Calculated properties

Formula & Symmetry & Theory & Remark & E_mix (ref. Pb₃ZnSeTe₃ and Sn₃ZnSeTe₃, both Amm2) [meV atom⁻¹] \\
\hline
Sn2PbZnSeTe3 & Amm2 & B1WC & doubtful: it includes the strain energy of another functional's geometry & 0.544 \\
SnPb2ZnSeTe3 & Pm & B1WC & doubtful: it includes the strain energy of another functional's geometry & 1.181 \\